[PBEsol] Hf3TiCN3 (Pmm2) (remark: doubtful: the k-mesh, or the interpolation on it, may be too coarse): density of states within about 0.2 eV of the Fermi level = 0.319 states/eV per atom
[PBEsol] Sr2Ir3Cu (R-3m): density of states within about 0.2 eV of the Fermi level = 1.009 states/eV per atom, shear modulus (Hill average) = 45.63 GPa, Young's modulus (Hill average) = 123.3 GPa, elastic constant C11 = 220.3 GPa, elastic constant C12 = 151.2 GPa, elastic constant C13 = 79.52 GPa
[AM05] MgScInSi (Pmmm): density of states within about 0.2 eV of the Fermi level = 0.481 states/eV per atom, mean Fermi velocity = 5.824 10⁵ m/s
[r2SCAN+D3(BJ)] beta-AuSe: density of states within about 0.2 eV of the Fermi level = 0.049 states/eV per atom
[HSE06] Zr3In2Si (P4/mmm), on the lattice of Zr3In2Al: density of states within about 0.2 eV of the Fermi level = 0.464 states/eV per atom
[rSCAN] V2Rh (Fd-3m): density of states within about 0.2 eV of the Fermi level = 0.521 states/eV per atom
[HSE06+D3(BJ)] TiSnTaSe6 (P3m1): density of states within about 0.2 eV of the Fermi level = 0.247 states/eV per atom, shear modulus (Hill average) = 32.78 GPa, Young's modulus (Hill average) = 80.30 GPa, elastic constant C11 = 142.2 GPa, elastic constant C12 = 33.91 GPa, elastic constant C13 = 16.07 GPa
[PBEsol] BaMgZnGa2 (I-4m2), +1% uniaxial strain along [110]: density of states within about 0.2 eV of the Fermi level = 0.456 states/eV per atom, energy relative to the unstrained cell = 0.512 meV/atom, uniaxial stress, positive in tension = 0.652 GPa
[r²SCAN] Sc3CuAl3Si2 (P-62m): density of states within about 0.2 eV of the Fermi level = 0.479 states/eV per atom
[BEEF-vdW] Y2PtIn (P4/mmm): density of states within about 0.2 eV of the Fermi level = 0.654 states/eV per atom
[r2SCAN+rVV10+SOC] TiCuAl3 (P3m1): density of states within about 0.2 eV of the Fermi level = 0.559 states/eV per atom
[rSCAN] Sc2CH2 (P-3m1): density of states within about 0.2 eV of the Fermi level = 0.112 states/eV per atom
[SCAN] Ba3CaMg2 (P4/mmm): density of states within about 0.2 eV of the Fermi level = 1.059 states/eV per atom
[LDA] Zr2Fe2Al (Immm), -1.5% uniaxial strain along [100]: density of states within about 0.2 eV of the Fermi level = 0.766 states/eV per atom
[SCAN] In4GaSb3As2 (R3m): density of states within about 0.2 eV of the Fermi level = 0.034 states/eV per atom
[r2SCAN+SOC] Ag3CuAl4 (P4/mmm): density of states within about 0.2 eV of the Fermi level = 0.333 states/eV per atom
[optB88-vdW] Zn6InSn (P-6m2) (remark: doubtful): density of states within about 0.2 eV of the Fermi level = 0.333 states/eV per atom
[HSE06] V4Ni (C2/m), +3% biaxial strain in the (001) plane: density of states within about 0.2 eV of the Fermi level = 0.645 states/eV per atom, energy relative to the unstrained cell = 22.29 meV/atom, mean in-plane stress, positive in tension = 9.736 GPa
[v2-sregTM] Fe3GaAl2 (P4/mmm), -3.6% biaxial strain in the (001) plane, other dimensions held: density of states within about 0.2 eV of the Fermi level = 0.984 states/eV per atom, spin polarisation near the Fermi level = -73.27 %, largest spin moment on one atom = 0.697 μB
[HISS] La3CuGe3 (Imm2): density of states within about 0.2 eV of the Fermi level = 0.705 states/eV per atom
[LDA] Ta4W3 (I4/mmm): density of states within about 0.2 eV of the Fermi level = 0.837 states/eV per atom
[LDA (VWN)] La2SnSe (R-3m): density of states within about 0.2 eV of the Fermi level = 0.467 states/eV per atom, mean Fermi velocity = 3.223 10⁵ m/s
[WC] Cu6Ga2N (Fm-3m) (remark: doubtful): density of states within about 0.2 eV of the Fermi level = 0.402 states/eV per atom
[optB86b-vdW] TaW2Ti (Pm): density of states within about 0.2 eV of the Fermi level = 1.058 states/eV per atom, mean Fermi velocity = 3.987 10⁵ m/s
[MS0] NiAu2In (P4/mmm): density of states within about 0.2 eV of the Fermi level = 0.536 states/eV per atom, mean Fermi velocity = 5.452 10⁵ m/s
[PBEsol] PdSbAs (Pmn2_1), -0.8% biaxial strain in the (001) plane: density of states within about 0.2 eV of the Fermi level = 0.414 states/eV per atom, energy relative to the unstrained cell = 1.690 meV/atom, mean in-plane stress, positive in tension = -1.597 GPa
[r2SCAN+D3(BJ)-ATM] Ta5Al (Cmmm): density of states within about 0.2 eV of the Fermi level = 0.918 states/eV per atom
[BLYP] Co2AlGe2 (P-3m1): density of states within about 0.2 eV of the Fermi level = 0.388 states/eV per atom
[PBEsol] Ni2In (Fd-3m): density of states within about 0.2 eV of the Fermi level = 1.296 states/eV per atom
[HISS] Ga2Al3 (R-3m): density of states within about 0.2 eV of the Fermi level = 0.340 states/eV per atom
[r²SCAN] Hf2Nb2CN2 (Imm2): density of states within about 0.2 eV of the Fermi level = 0.353 states/eV per atom
[HSE06] Ta2PtGa3 (R-3m): density of states within about 0.2 eV of the Fermi level = 0.283 states/eV per atom